Relaxed structures from a DFT study of a Si vacancy near the interface of SiO2 on relaxed Si0.5Ge0.5(001)

They can include metastable forms and reference structures, such as a clean host or a free molecule. Learned potentials proposed many of the starting structures, and made any amorphous part.

A periodic cell (Ge47H4O72Si88), relaxed in r2SCAN:
211
Lattice="11.1006 0 0 0 11.1006 0 0.0499 0.6202 30.3851" pbc="T T T"
O 8.464 4.623 0.336
O 5.524 9.348 0.33
O 3.647 11.027 0.268
O 10.94 0.658 0.398
Ge 1.915 7.663 0.386
Ge 6.718 1.338 0.458
Si 4.61 4.914 0.685
Si 6.409 6.547 0.683
Si 9.987 10.467 0.76
Si 1.111 1.568 0.905
O 11.031 5.552 0.869
Si 2.828 0.285 1.673
Si 5.835 8.52 1.72
Ge 5.578 3.026 1.849
Si 8.141 5.51 1.766
Si 2.925 6.06 1.806
Ge 0.159 8.736 1.838
Si 8.295 0.328 2.006
Si 0.807 5.151 2.256
Ge 0.673 2.908 2.782
Ge 9.558 7.235 2.97
Ge 4.137 1.581 3.187
Si 7.017 4.219 3.348
Ge 4.269 7.363 3.25
Si 6.997 9.919 3.259
Si 1.565 9.978 3.265
Ge 9.72 1.69 3.454
Ge 11.011 5.903 4.402
Si 2.553 2.79 4.49
Ge 5.526 0.161 4.601
Ge 5.551 5.713 4.582
Si 8.301 8.509 4.582
Ge 0.016 0.097 4.694
Si 2.84 8.62 4.687
Si 8.333 3 4.825
Si 3.975 4.318 5.838
Ge 1.391 7.151 5.928
Si 9.768 4.443 5.974
Ge 6.981 7.091 6.013
Si 9.678 9.818 6.018
Ge 1.415 1.483 6.111
Ge 6.934 1.533 6.064
Si 4.172 9.937 6.081
Ge 5.449 2.995 7.332
Si 2.72 5.693 7.319
Ge 0.024 3.017 7.387
Si 8.362 5.711 7.406
Ge 5.584 8.537 7.412
Ge 11.105 8.507 7.426
Si 8.327 11.213 7.406
Si 2.795 11.226 7.496
Si 6.939 4.335 8.743
Ge 4.112 7.097 8.737
Ge 4.133 1.583 8.838
Ge 9.696 1.566 8.766
Si 1.423 4.349 8.797
Ge 9.681 7.108 8.836
Si 1.416 9.863 8.844
Si 6.977 9.889 8.824
Si 8.316 2.967 10.148
Si 2.778 3.002 10.206
Ge 5.536 5.702 10.156
Ge 11.097 5.671 10.205
Si 2.784 8.486 10.201
Si 8.312 8.532 10.208
Ge 5.576 11.265 10.217
Ge 11.112 11.265 10.209
Ge 1.439 1.595 11.623
Ge 7.004 1.589 11.616
Si 9.672 4.304 11.584
Si 4.141 4.352 11.586
Ge 1.423 7.064 11.604
Ge 6.937 7.116 11.592
Si 4.157 9.871 11.576
Si 9.677 9.887 11.569
Ge 11.06 8.486 12.928
Ge 11.107 3.004 13.036
Ge 5.592 3.054 12.983
Si 2.769 5.646 13.02
Si 8.308 5.681 12.952
Ge 5.525 8.517 13.028
Si 2.832 11.248 12.964
Si 8.363 11.245 12.992
Si 1.383 9.866 14.228
Ge 4.254 1.575 14.352
Ge 9.702 1.566 14.415
Si 6.94 4.45 14.437
Ge 9.69 7.021 14.366
Ge 4.062 7.088 14.422
Si 7.024 9.858 14.368
Si 1.433 4.324 14.498
Si 8.318 3.031 15.737
Si 2.606 8.504 15.707
Ge 0.074 11.204 15.731
Si 2.805 2.853 15.815
Si 8.378 8.485 15.752
Ge 5.723 11.265 15.776
Ge 0.045 5.758 15.92
Ge 5.529 5.839 15.902
Ge 3.757 10.247 16.807
Si 2.009 0.834 16.921
Si 10.187 9.423 16.967
Si 7.157 1.589 17.145
Si 4.225 4.235 17.141
Si 0.823 7.749 17.127
Ge 9.818 4.146 17.255
Si 6.946 7.327 17.255
H 10.809 3.067 17.713
O 8.39 0.982 18.084
O 7.662 6.201 18.177
O 3.31 5.077 18.264
H 3.949 9.867 18.27
Si 5.468 2.627 18.363
O 6.374 8.426 18.351
O 9.799 9.895 18.508
O 1.835 0.717 18.586
O 4.361 1.471 18.75
O 1.033 7.601 18.784
Si 8.792 5.41 19.012
Si 8.895 11.038 19.215
O 0.899 5.087 19.382
Si 2.926 1.498 19.501
O 2.324 2.974 19.534
Si 2.41 4.553 19.506
O 9.843 6.505 19.607
O 5.972 3.207 19.793
Si 0.344 6.545 19.813
Si 6.541 9.108 19.816
O 7.547 10.366 19.809
O 8.057 4.715 20.286
O 9.767 0.677 20.384
O 5.09 9.626 20.354
Si 6.606 4.25 20.832
O 3.006 4.997 20.929
O 7.104 8.055 20.932
O 3.164 0.996 21.003
O 5.575 5.489 20.982
O 3.819 7.459 21.088
O 0.714 6.761 21.369
Si 4.136 5.944 21.548
Si 4.282 8.925 21.582
Si 10.376 11.4 21.849
O 9.998 9.844 22.048
O 0.884 11.487 22.012
O 2.985 9.752 22.057
O 6.789 3.483 22.232
Si 2.475 11.29 22.213
Si 6.848 8.059 22.54
O 5.373 8.713 22.788
Si 0.405 6.604 22.95
O 9.708 1.215 23.006
O 6.958 6.547 23.088
O 4.053 5.827 23.157
O 10.234 7.538 23.237
O 7.946 8.923 23.343
Si 9.557 8.977 23.326
O 10.994 5.163 23.501
O 2.974 0.709 23.658
O 5.072 2.239 23.85
Si 6.428 3.097 23.752
O 1.753 6.963 23.783
O 7.601 2.156 24.311
Si 9.168 1.829 24.408
Si 3.111 6.307 24.389
O 6.291 4.476 24.603
Si 7.1 5.884 24.56
Si 3.985 1.41 24.709
O 10.091 9.6 24.686
O 9.959 3.183 24.766
Si 10.088 4.786 24.8
O 8.652 5.533 24.798
O 2.805 5.028 25.316
O 3.899 7.404 25.276
O 9.336 0.788 25.635
O 3.144 2.447 25.612
O 6.501 6.958 25.625
O 4.689 11.46 25.73
Si 10.153 10.54 25.965
O 10.796 5.239 26.185
O 0.612 10.898 26.203
Si 5.141 7.555 26.313
Si 3.194 3.868 26.363
O 5.214 9.111 26.755
O 4.635 4.117 27.073
Si 4.512 10.543 27.064
O 9.577 9.727 27.252
O 2.924 10.379 27.357
O 2.115 3.843 27.543
O 4.901 6.667 27.641
Si 1.445 10.96 27.586
Si 10.534 5.043 27.771
O 1.421 1.375 28.112
O 9.041 5.545 28.14
O 10.764 3.477 28.171
Si 5.118 5.164 28.211
O 5.148 11.22 28.41
Si 1.172 2.926 28.461
O 6.652 4.829 28.631
O 0.483 5.938 28.628
O 0.667 10.003 28.645
Si 10.208 9.519 28.734
Si 7.891 5.694 29.258
O 10.195 8.006 29.329
O 4.217 5.051 29.55
O 7.227 7.169 29.557
H 7.565 2.563 29.69
O 9.411 10.499 29.743
Si 0.304 6.996 29.844
O 1.547 3.143 30.018
Si 5.19 11.39 30.039
H 2.862 9.279 30.068

A periodic cell (Ge47H4O72Si88, charge +3, net moment 1 μB), relaxed in r2SCAN:
211
Lattice="11.1006 0 0 0 11.1006 0 0.0499 0.6202 30.3851" pbc="T T T"
O 10.592 5.546 0.129
Ge 1.692 7.552 0.29
O 5.29 9.257 0.448
O 3.503 11.078 0.399
O 10.951 0.694 0.532
Ge 6.642 1.195 0.499
Si 4.766 4.727 0.585
Si 6.641 6.326 0.641
Si 9.975 10.49 0.79
Si 9.6 4.519 0.907
Si 1.013 1.765 1.003
Si 3.223 6.171 1.499
Si 5.906 8.345 1.647
Si 2.722 0.388 1.806
Ge 0.113 8.671 1.843
Ge 5.665 2.952 1.927
Si 8.24 0.251 2.049
Si 8.177 5.691 2.276
Ge 11.04 3.356 2.481
Ge 9.739 7.203 3.245
Si 7.042 9.753 3.249
Ge 4.155 1.595 3.266
Ge 4.327 7.219 3.271
Si 1.542 9.929 3.256
Ge 9.605 1.645 3.478
Si 6.972 4.179 3.528
Ge 11.037 5.409 4.426
Si 2.823 8.503 4.643
Ge 5.538 11.114 4.637
Ge 0.015 0.106 4.665
Ge 5.531 5.639 4.731
Si 8.379 8.497 4.744
Si 2.888 2.791 4.861
Si 8.265 2.877 4.958
Ge 1.439 6.919 5.88
Ge 1.385 1.488 6.126
Si 4.11 4.316 6.133
Si 9.691 4.294 6.131
Ge 6.994 7.057 6.087
Si 4.132 9.821 6.091
Si 9.731 9.844 6.1
Ge 6.898 1.39 6.157
Ge 0.033 8.381 7.389
Ge 5.525 2.873 7.517
Ge 11.11 2.941 7.518
Si 2.733 5.647 7.48
Si 8.334 5.66 7.505
Ge 5.57 8.483 7.48
Si 2.789 11.163 7.506
Si 8.352 11.158 7.519
Ge 4.13 7.058 8.842
Si 1.42 9.766 8.841
Ge 4.104 1.493 8.913
Ge 9.694 1.498 8.882
Si 1.414 4.291 8.893
Si 6.973 4.271 8.869
Ge 9.699 7.059 8.873
Si 6.973 9.83 8.886
Si 2.767 2.936 10.288
Si 8.342 2.912 10.272
Ge 5.534 5.636 10.255
Ge 11.09 5.633 10.286
Si 2.787 8.452 10.274
Si 8.317 8.471 10.264
Ge 0.022 11.163 10.263
Ge 5.578 11.202 10.297
Ge 6.954 7.057 11.647
Si 4.158 9.82 11.641
Si 9.677 9.82 11.627
Ge 1.431 1.517 11.672
Ge 6.997 1.538 11.691
Si 4.136 4.284 11.66
Si 9.689 4.261 11.67
Ge 1.428 7.019 11.662
Si 8.308 5.633 13.025
Ge 11.057 8.437 13.01
Si 2.838 11.209 13.025
Ge 11.117 2.941 13.106
Ge 5.59 3.005 13.076
Si 2.765 5.596 13.092
Ge 5.527 8.459 13.084
Si 8.367 11.196 13.065
Si 1.394 9.836 14.269
Ge 4.246 1.52 14.42
Ge 9.695 6.954 14.421
Si 7.026 9.795 14.411
Ge 9.706 1.521 14.484
Si 6.941 4.417 14.508
Ge 4.071 7.039 14.469
Si 1.438 4.265 14.562
Si 2.624 8.477 15.735
Si 8.329 3.015 15.806
Si 8.37 8.42 15.789
Ge 0.085 11.166 15.791
Ge 5.707 11.196 15.828
Si 2.814 2.808 15.89
Ge 0.04 5.689 15.98
Ge 5.527 5.807 15.975
Ge 3.752 10.198 16.889
Si 2.017 0.795 17.001
Si 10.179 9.363 16.972
Si 0.831 7.717 17.099
Si 7.152 1.533 17.151
Si 4.214 4.221 17.214
Si 6.947 7.295 17.323
Ge 9.82 4.109 17.361
H 10.816 3.026 17.792
O 8.414 0.908 18.017
O 7.648 6.151 18.225
O 3.29 5.065 18.31
H 3.954 9.8 18.341
Si 5.485 2.598 18.41
O 6.385 8.425 18.372
O 9.77 9.801 18.504
O 1.839 0.711 18.653
O 1.065 7.624 18.734
O 4.347 1.494 18.825
Si 8.804 5.428 19.096
Si 8.909 10.995 19.188
O 0.887 5.147 19.46
Si 2.906 1.525 19.576
O 2.279 2.993 19.57
Si 2.385 4.574 19.576
O 9.85 6.57 19.592
O 6.127 3.177 19.769
Si 0.352 6.636 19.811
Si 6.543 9.124 19.84
O 7.542 10.388 19.803
O 9.844 0.659 20.275
O 8.103 4.753 20.394
O 5.087 9.635 20.359
Si 6.627 4.255 20.856
O 5.565 5.472 20.883
O 7.12 8.077 20.945
O 2.994 5.023 20.987
O 3.145 1.039 21.076
O 3.863 7.462 21.143
O 0.734 7.038 21.314
Si 4.179 5.939 21.563
Si 4.299 8.944 21.612
Si 10.374 11.383 21.773
O 9.934 9.842 21.963
O 2.989 9.758 22.065
O 0.87 11.456 22.052
O 6.672 3.507 22.266
Si 2.465 11.283 22.26
Si 6.859 8.073 22.553
O 9.616 1.211 22.847
O 5.408 8.781 22.808
Si 0.514 6.785 22.893
O 6.874 6.545 23.065
O 11.005 5.328 23.239
O 4.171 5.774 23.172
Si 9.588 9.085 23.341
O 10.486 7.777 23.435
O 7.998 8.845 23.382
O 2.987 0.677 23.706
O 1.9 6.987 23.695
Si 6.387 3.11 23.802
O 4.955 2.403 24.009
Si 9.07 1.935 24.178
O 7.463 1.985 24.214
O 9.62 3.427 24.18
Si 3.181 6.269 24.36
Si 10.058 4.921 24.485
Si 7.162 5.958 24.549
O 9.992 9.953 24.611
O 6.517 4.475 24.68
O 8.761 5.857 24.72
Si 3.928 1.427 24.784
O 2.762 4.981 25.235
O 3.929 7.336 25.317
O 9.537 1.215 25.547
O 6.537 7.003 25.635
O 2.979 2.383 25.687
O 4.679 11.504 25.816
O 10.908 5 25.862
Si 10.184 10.887 25.872
O 0.666 11.07 26.162
Si 3.155 3.856 26.308
Si 5.168 7.547 26.332
O 5.178 9.099 26.815
O 4.657 4.083 26.88
Si 4.479 10.537 27.106
O 9.502 10.192 27.177
Si 10.651 5.073 27.436
O 2.889 10.383 27.376
O 2.235 3.962 27.624
Si 1.464 11.09 27.56
O 4.979 6.616 27.66
O 9.148 5.582 27.785
Si 5.215 5.056 28.026
O 1.514 1.485 28.148
O 10.875 3.613 28.136
O 0.551 6.194 28.082
O 6.769 4.653 28.244
Si 1.253 3.03 28.481
O 5.042 11.167 28.528
Si 10.148 9.782 28.587
O 0.619 10.201 28.629
Si 8.033 5.374 28.917
O 10.118 8.2 28.91
Si 0.148 7.113 29.344
O 4.477 4.82 29.465
O 7.484 6.784 29.58
H 7.423 2.372 29.675
O 9.383 10.591 29.768
O 1.53 3.226 30.075
O 8.682 4.475 30.134
Si 5.022 11.323 30.145
H 2.714 9.239 30.182

A periodic cell (Ge47H4O72Si88, charge +4), relaxed in r2SCAN:
211
Lattice="11.1006 0 0 0 11.1006 0 0.0499 0.6202 30.3851" pbc="T T T"
O 10.599 5.554 0.134
Ge 1.691 7.567 0.268
O 5.287 9.265 0.447
O 3.501 11.083 0.398
O 10.945 0.703 0.536
Ge 6.638 1.2 0.487
Si 4.76 4.726 0.575
Si 6.638 6.329 0.63
Si 9.969 10.497 0.781
Si 9.601 4.528 0.898
Si 1.012 1.771 0.995
Si 3.227 6.188 1.477
Si 5.905 8.351 1.639
Si 2.719 0.392 1.8
Ge 0.111 8.677 1.832
Ge 5.664 2.957 1.921
Si 8.233 0.258 2.041
Si 8.174 5.695 2.27
Ge 11.035 3.361 2.483
Ge 9.733 7.212 3.233
Si 7.038 9.76 3.243
Si 1.536 9.935 3.248
Ge 4.152 1.601 3.259
Ge 4.32 7.226 3.26
Ge 9.595 1.651 3.471
Si 6.968 4.184 3.521
Ge 11.025 5.414 4.418
Si 2.815 8.508 4.64
Ge 5.531 11.118 4.632
Ge 11.105 0.111 4.66
Ge 5.525 5.651 4.723
Si 8.374 8.503 4.737
Si 2.889 2.786 4.865
Si 8.255 2.884 4.959
Ge 1.431 6.922 5.869
Ge 1.369 1.492 6.124
Si 4.105 4.328 6.126
Si 9.682 4.301 6.127
Ge 6.987 7.063 6.082
Si 4.124 9.825 6.086
Si 9.724 9.85 6.094
Ge 6.89 1.394 6.155
Ge 0.028 8.386 7.385
Ge 5.513 2.885 7.516
Ge 11.099 2.951 7.516
Si 2.721 5.658 7.478
Si 8.323 5.665 7.504
Ge 5.562 8.491 7.479
Si 2.779 11.172 7.5
Si 8.345 11.163 7.519
Ge 4.129 7.057 8.836
Si 1.415 9.766 8.832
Ge 4.099 1.495 8.909
Ge 9.691 1.502 8.876
Si 1.413 4.292 8.888
Si 6.969 4.273 8.867
Ge 9.697 7.06 8.866
Si 6.969 9.832 8.884
Si 2.76 2.941 10.292
Si 8.336 2.917 10.277
Ge 5.525 5.641 10.262
Ge 11.083 5.639 10.289
Si 2.779 8.459 10.277
Si 8.312 8.475 10.265
Ge 0.02 11.169 10.263
Ge 5.571 11.207 10.296
Ge 6.962 7.053 11.646
Si 4.161 9.816 11.637
Si 9.684 9.816 11.62
Ge 1.432 1.51 11.67
Ge 6.997 1.532 11.69
Si 4.138 4.278 11.662
Si 9.694 4.258 11.669
Ge 1.435 7.011 11.658
Si 8.312 5.634 13.032
Ge 11.056 8.44 13.023
Si 2.84 11.207 13.03
Ge 11.118 2.941 13.115
Ge 5.59 3.002 13.088
Si 2.764 5.594 13.104
Ge 5.526 8.46 13.091
Si 8.37 11.197 13.071
Si 1.41 9.824 14.272
Ge 4.252 1.507 14.424
Ge 9.71 6.942 14.426
Si 7.045 9.782 14.411
Ge 9.721 1.506 14.492
Si 6.95 4.41 14.513
Ge 4.079 7.033 14.472
Si 1.443 4.256 14.571
Si 2.634 8.469 15.749
Si 8.343 3.017 15.818
Si 8.379 8.411 15.799
Ge 0.094 11.153 15.804
Ge 5.713 11.186 15.837
Si 2.819 2.794 15.897
Ge 0.046 5.68 16
Ge 5.536 5.803 15.985
Ge 3.767 10.185 16.905
Si 2.032 0.78 17.014
Si 10.186 9.351 16.987
Si 7.17 1.521 17.149
Si 0.84 7.71 17.113
Si 4.214 4.22 17.214
Si 6.953 7.289 17.337
Ge 9.83 4.1 17.387
H 10.826 3.012 17.802
O 8.427 0.899 18.013
O 7.656 6.139 18.226
O 3.297 5.06 18.312
Si 5.491 2.593 18.412
O 6.393 8.423 18.375
H 3.974 9.79 18.356
O 9.771 9.792 18.511
O 1.852 0.698 18.66
O 1.077 7.624 18.743
O 4.352 1.496 18.83
Si 8.809 5.431 19.114
Si 8.913 10.99 19.198
O 0.893 5.148 19.455
Si 2.91 1.523 19.587
O 2.278 2.989 19.554
Si 2.387 4.57 19.58
O 9.859 6.575 19.588
O 6.153 3.188 19.749
Si 0.361 6.636 19.821
Si 6.544 9.124 19.847
O 7.538 10.393 19.798
O 9.848 0.659 20.275
O 8.11 4.759 20.41
O 5.085 9.63 20.356
Si 6.631 4.257 20.862
O 5.564 5.468 20.878
O 7.125 8.079 20.948
O 2.999 5.013 20.988
O 3.149 1.044 21.085
O 3.863 7.458 21.139
O 0.741 7.036 21.32
Si 4.18 5.937 21.566
Si 4.296 8.94 21.612
Si 10.374 11.382 21.777
O 9.932 9.841 21.96
O 0.871 11.457 22.048
O 2.986 9.756 22.058
O 6.662 3.495 22.262
Si 2.463 11.28 22.265
Si 6.86 8.074 22.558
O 9.612 1.21 22.846
O 5.407 8.78 22.805
Si 0.514 6.783 22.9
O 6.875 6.544 23.064
O 11.003 5.326 23.236
O 4.173 5.774 23.173
Si 9.589 9.086 23.342
O 10.485 7.776 23.434
O 7.999 8.848 23.387
O 2.983 0.668 23.711
O 1.9 6.985 23.698
Si 6.381 3.105 23.802
O 4.947 2.401 24.009
Si 9.064 1.935 24.177
O 7.458 1.98 24.211
O 9.613 3.427 24.174
Si 3.182 6.266 24.363
Si 10.055 4.918 24.482
Si 7.161 5.955 24.549
O 10.003 9.957 24.606
O 6.514 4.473 24.674
O 8.759 5.856 24.721
Si 3.925 1.423 24.785
O 2.763 4.976 25.233
O 3.929 7.333 25.319
O 9.532 1.217 25.546
O 6.536 7 25.635
O 2.974 2.375 25.691
O 4.678 11.499 25.815
O 10.909 4.998 25.857
Si 10.184 10.891 25.868
O 0.664 11.081 26.167
Si 3.153 3.85 26.305
Si 5.168 7.544 26.333
O 5.176 9.095 26.82
O 4.657 4.076 26.876
Si 4.476 10.533 27.103
O 9.499 10.191 27.171
Si 10.65 5.072 27.429
O 2.887 10.383 27.384
O 2.236 3.963 27.624
Si 1.463 11.093 27.563
O 4.98 6.611 27.662
O 9.148 5.585 27.781
Si 5.214 5.05 28.019
O 10.874 3.615 28.135
O 0.548 6.196 28.079
O 1.515 1.484 28.165
O 6.767 4.647 28.245
Si 1.252 3.033 28.478
O 5.042 11.169 28.524
Si 10.142 9.785 28.581
O 0.613 10.201 28.632
Si 8.032 5.374 28.908
O 10.109 8.204 28.915
Si 0.142 7.117 29.334
O 4.476 4.812 29.462
O 7.482 6.784 29.575
H 7.425 2.385 29.672
O 9.377 10.597 29.763
O 1.524 3.239 30.075
O 8.684 4.481 30.131
Si 5.018 11.327 30.136
H 2.716 9.256 30.171

A periodic cell (Ge47H4O72Si88, charge -4), relaxed in r2SCAN:
211
Lattice="11.1006 0 0 0 11.1006 0 0.0499 0.6202 30.3851" pbc="T T T"
O 10.414 5.469 0.013
O 10.917 0.454 0.396
O 3.478 11.047 0.443
Ge 1.769 7.315 0.488
O 5.283 9.2 0.457
Ge 6.61 1.173 0.604
Si 4.682 4.875 0.695
Si 6.648 6.318 0.718
Si 0.876 1.614 0.934
Si 9.547 4.359 0.873
Si 9.931 10.32 0.863
Si 5.828 8.283 1.729
Si 2.658 0.395 1.849
Ge 5.584 2.996 1.935
Si 2.737 5.561 1.883
Ge 0.121 8.551 1.913
Si 8.213 0.156 2.107
Ge 11.079 3.286 2.317
Si 8.231 5.636 2.272
Ge 4.173 7.085 3.136
Ge 4.018 1.723 3.326
Si 6.97 9.699 3.304
Si 1.536 9.898 3.298
Ge 9.614 1.634 3.393
Ge 9.846 7.043 3.358
Si 6.96 4.18 3.542
Ge 0.254 5.289 4.495
Ge 5.476 11.191 4.618
Ge 0.03 0.154 4.674
Si 2.605 3.178 4.727
Ge 5.485 5.657 4.714
Si 2.849 8.461 4.657
Si 8.416 8.453 4.743
Si 8.327 2.897 4.923
Ge 1.416 6.985 5.98
Ge 6.92 1.43 6.126
Ge 1.465 1.562 6.092
Si 4.109 4.289 6.142
Si 9.765 4.324 6.122
Ge 7.003 7.028 6.085
Si 4.142 9.829 6.079
Si 9.75 9.858 6.098
Ge 0.075 8.464 7.445
Ge 0.028 2.932 7.511
Ge 5.569 2.933 7.499
Si 8.366 5.639 7.503
Si 2.772 5.683 7.484
Ge 5.59 8.489 7.46
Si 2.781 11.181 7.478
Si 8.351 11.175 7.492
Ge 4.126 1.524 8.877
Ge 9.694 1.517 8.881
Si 1.435 4.311 8.881
Si 7.008 4.287 8.9
Ge 4.141 7.085 8.859
Ge 9.707 7.092 8.867
Si 1.444 9.83 8.893
Si 6.982 9.847 8.88
Ge 5.548 5.653 10.245
Si 8.364 2.933 10.279
Si 2.788 2.965 10.266
Ge 11.105 5.65 10.268
Si 2.807 8.483 10.28
Si 8.325 8.496 10.257
Ge 0.026 11.21 10.277
Ge 5.577 11.225 10.266
Ge 6.969 7.066 11.645
Si 9.687 9.842 11.634
Si 4.174 9.851 11.643
Ge 7.007 1.545 11.689
Ge 1.451 1.556 11.671
Si 4.144 4.304 11.661
Si 9.703 4.283 11.673
Ge 1.449 7.037 11.665
Si 8.317 5.639 13.01
Ge 11.073 8.449 12.98
Si 2.843 11.231 12.993
Si 8.375 11.209 13.048
Ge 0.055 2.985 13.1
Ge 5.611 3.035 13.054
Si 2.781 5.598 13.081
Ge 5.556 8.486 13.066
Si 1.396 9.862 14.249
Ge 4.244 1.562 14.412
Ge 9.697 6.978 14.412
Si 7.029 9.83 14.421
Ge 9.712 1.559 14.46
Si 6.95 4.436 14.516
Ge 4.076 7.068 14.454
Si 1.473 4.284 14.572
Si 2.627 8.509 15.712
Si 8.32 3.016 15.795
Si 8.392 8.448 15.773
Ge 0.1 11.203 15.762
Ge 5.725 11.24 15.81
Si 2.836 2.859 15.913
Ge 0.061 5.726 15.946
Ge 5.519 5.82 15.954
Si 10.204 9.393 16.94
Ge 3.753 10.243 16.857
Si 2.022 0.837 16.98
Si 0.838 7.738 17.072
Si 7.139 1.549 17.151
Si 4.231 4.25 17.237
Ge 9.823 4.142 17.307
Si 6.951 7.309 17.259
H 10.802 3.088 17.855
O 8.382 0.95 18.109
O 7.62 6.207 18.261
O 6.385 8.452 18.336
H 3.924 9.848 18.322
Si 5.503 2.635 18.388
O 3.292 5.072 18.386
O 9.815 9.839 18.502
O 1.837 0.739 18.661
O 1.065 7.638 18.739
O 4.348 1.547 18.852
Si 8.802 5.443 19.045
Si 8.933 11 19.192
Si 2.906 1.545 19.567
Si 2.37 4.581 19.617
O 0.877 5.172 19.554
O 9.832 6.587 19.607
O 2.245 3 19.678
O 6.164 3.107 19.811
Si 0.331 6.676 19.804
Si 6.57 9.097 19.8
O 7.617 10.321 19.872
O 9.867 0.659 20.312
O 8.113 4.769 20.374
O 5.13 9.631 20.367
Si 6.669 4.212 20.847
O 5.554 5.387 20.918
O 7.08 7.98 20.887
O 3.167 1.02 21.068
O 2.962 5.024 21.054
O 3.904 7.432 21.133
O 0.662 7.144 21.32
Si 4.186 5.904 21.582
Si 4.336 8.919 21.591
Si 10.416 11.398 21.793
O 9.925 9.88 22.023
O 3.036 9.736 22.068
O 0.916 11.408 22.074
O 6.802 3.487 22.279
Si 2.519 11.267 22.258
Si 6.849 7.966 22.489
O 5.437 8.731 22.792
O 9.742 1.277 22.881
Si 0.525 6.878 22.9
O 6.839 6.455 23.039
O 10.975 5.442 23.246
O 4.191 5.775 23.198
O 8.017 8.692 23.295
Si 9.556 9.105 23.379
O 1.949 7.028 23.63
O 10.617 7.931 23.571
O 3.054 0.661 23.702
Si 6.488 3.073 23.802
O 5.079 2.311 23.947
Si 9.199 1.977 24.23
O 9.683 3.491 24.196
O 7.587 1.981 24.26
Si 3.196 6.318 24.363
Si 10.072 5.001 24.521
Si 7.139 5.94 24.553
O 6.55 4.434 24.693
O 8.742 5.902 24.696
O 9.633 10.034 24.656
Si 3.99 1.445 24.777
O 2.733 5.072 25.259
O 3.931 7.426 25.27
O 3.049 2.5 25.544
O 9.721 1.284 25.59
O 6.499 7.011 25.59
O 10.909 5.108 25.878
Si 10.139 10.856 25.917
O 4.691 11.57 25.872
O 0.646 10.756 26.043
Si 3.147 3.917 26.311
Si 5.156 7.601 26.325
O 5.22 9.161 26.755
O 4.619 4.185 26.901
O 9.462 10.245 27.243
Si 4.482 10.564 27.16
O 2.884 10.341 27.29
Si 10.633 5.105 27.48
Si 1.427 10.986 27.459
O 2.178 3.905 27.569
O 4.914 6.695 27.63
O 1.393 1.458 27.755
O 9.121 5.603 27.757
O 10.819 3.58 28.038
O 6.743 4.776 28.135
Si 5.178 5.148 28.089
O 0.594 6.138 28.125
Si 1.175 2.931 28.373
Si 10.149 9.724 28.632
O 0.602 10.222 28.604
O 4.992 11.156 28.578
O 10.21 8.133 28.77
Si 7.996 5.435 28.924
Si 0.192 7.067 29.428
O 4.465 4.942 29.503
O 7.461 6.831 29.58
H 7.362 2.271 29.718
O 9.325 10.393 29.828
O 1.508 2.932 29.927
O 8.559 4.426 30.058
H 2.664 9.026 30.196
Si 5.009 11.292 30.252
